First-principles data

PET-OMat-S (machine-learned potential) gives Al2 Ga2 P1 Sb3 in Amm2, no. 38 (remark: without LO-TO splitting) a highest optical phonon frequency at Γ of 369 cm-1. DFT-PBEsol gives Ge1 Hf1 Se4 in I4<sub>1</sub>/a, no. 88 (remark: without LO-TO splitting) a highest optical phonon frequency at Γ of 248 cm-1. rVV10 predicts that At4 La4 O1 Se3 in Cm, no. 8 (remark: without LO-TO splitting) has a highest optical phonon frequency at Γ of 367 cm-1. HSE06+D3(BJ) gives Cl6 Rb2 Zr1 in R-3, no. 148 (remark: without LO-TO splitting) a highest optical phonon frequency at Γ of 341 cm-1.